{"formula": "interstitial H in amorphous InGaZnO4", "case": "168-atom sample no. 2", "xc": "DD-PBE0 + transition-state theory with r2SCAN prefactors", "remark": "a learned potential made the glass; the activation energy is too high, to judge by measurements", "activation energy of the defect's diffusivity (charge +1, 100 to 400 °C) [eV]": 1.09, "log10 of the diffusivity's Arrhenius prefactor in cm²/s (charge +1, 100 to 400 °C)": -1.8}